Calculated properties

Bi on the Te site (Bi_Te) in a sheet of Sb2Se2Te (1/7 substitution) was studied in HSE06 (remark: doubtful: the k-mesh, or the interpolation on it, may be too coarse), where its theoretical widest gap near the Fermi level equals 0.729 eV, its net spin moment of the cell equals 1 μB and its largest spin moment on one atom equals 0.182 μB.

Within GGA-PBEsol, a neutral Zr-site vacancy (V_Zr) (site 1 of 2) in ordered Hf0.4Zr0.6N (C2/m) (cell size N_atoms = 30) is found to have a mean outward shift of the defect site's first shell of neighbours of 0.076 Å and a largest shift of a host atom of 0.105 Å.

Within PET-OMat-S (machine-learned potential), a neutral N-on-Si antisite in Ge3Si3N8 (P-6) (28-atom cell, from the pure elements) is found to have a formation energy of 9.65 eV.

A neutral N-site vacancy (V_N) (site 1 of 3) in scandium indium nitride Sc5InN6 (P-3m1) (cell size N_atoms = 48) was studied in r²SCAN, where its mean outward shift of the defect site's first shell of neighbours equals 0.074 Å and its largest shift of a host atom equals 0.079 Å.